Calculated properties

Within rVV10, ordered TiSe₁.₂Te₀.₈ in P3̄m1, #164 (remark: without LO-TO splitting) is found to have a maximum zone-center phonon frequency (no LO-TO splitting) of 287 cm⁻¹.
Within PET-OMAD-S (machine-learned potential), Pd₆SbTe₂ in I4mm, #107 is found to have a volume per atom of 18.7 Å³ per atom.
Sn₅Se₇ in C2/m, #12 was studied in PBEsol, where its volume per atom equals 26.0 Å³ per atom.
Within MACE-MPA-0 (machine-learned potential), ScAsRu₂O₆ in C2/m, #12 (remark: without LO-TO splitting) is found to have a maximum zone-center phonon frequency (no LO-TO splitting) of 979 cm⁻¹.
Ba₂TiGeO₆ in P4/mmm, #123 was studied in rigid-ion Morse (force field), where its shear modulus (VRH average) equals 91.53 GPa, its isotropic Young's modulus in the Voigt–Reuss–Hill (VRH) scheme equals 233.8 GPa, its single-crystal elastic constant C11 equals 335.5 GPa, its single-crystal elastic constant C12 equals 46.31 GPa, its single-crystal elastic constant C13 equals 143.6 GPa and its single-crystal elastic constant C33 equals 235.2 GPa.
Within WC, ZnWO4 in P1 is found to have a calculated VBM–CBM gap of 1.59 eV.
V2CAs2 in R-3m (+1.5% biaxial strain in the (0001) plane, other dimensions held) was studied in rev-vdW-DF2, where its strain energy equals 5.915 meV/atom and its direction-averaged in-plane stress σip (positive for tension) equals 4.261 GPa.
ordered Hg₀.₃₇₅Zn₀.₆₂₅S₀.₇₅Te₀.₂₅ in P3m1, #156 was studied in MACE-MPA-0 (machine-learned potential), where its volume per atom equals 25.0 Å³ per atom.